DFT results

[PBEsol ΔSCF on r2SCAN+rVV10 geometries] α-cristobalite SiO2(101) with 2.4 OSiMe3 and 2.4 OH per nm², Cl atom (bonded to In; one of 3 alike) of intact adsorbed InCl3, coverage 0.61 per nm² (remark: not checked against measurements; one of several forms of this termination): Cl 2p3/2 binding energy shift relative to Cl bonded to In in gas-phase InCl3 = -1.97 eV